silicon (110) passivated with hydrogen except at the sites involved, reaction SnH3* + H* → SnH2* + H2(g) (elimination from an adsorbed fragment; the group's H leaves with the other site's H) at two bonded surface atoms (Si-SnH3 and Si-H), slab area 1.25 nm² per cell / r²SCAN+rVV10 / H···H distance at the TS (bond formation) 0.80 Å / TS bond length of the scissile Sn-H bond 2.38 Å / TS bond length of the scissile Si-H bond 2.30 Å
hydroxylated α-Al2O3(0001), with 15.3 bridging OH per nm², reaction O-SiH3* + H2O → O-SiH2(OH)* + H2 (co-reactant's ligand exchange; following O-H* + SiH3(NiPr2) → O-SiH3* + HNiPr2; the grafted Si is bonded to one O of the surface), 1.37 nm² cell / r²SCAN+rVV10 / H···H distance at the TS (bond formation) 1.24 Å / saddle-point distance R(Si···O) of the bond formed in the reaction 1.78 Å / TS bond length of the scissile O-H bond 1.08 Å / TS bond length of the scissile Si-H bond 1.99 Å / lower bound on the imaginary frequency of the transition state 897 cm⁻¹
Ge(110)-H surface, reaction H* + H* → H2(g) (recombinative desorption) at two top atoms that face each other across a trough (Ge-H and Sn-H), periodic surface cell, 1.36 nm² / r²SCAN+rVV10 / transition-state interatomic distance of the H–H bond made in the reaction 0.77 Å / d(Ge–H) at the TS (bond cleaved) 2.30 Å / d(Sn–H) at the TS (bond cleaved) 2.75 Å / lower bound on the imaginary frequency of the transition state 170 cm⁻¹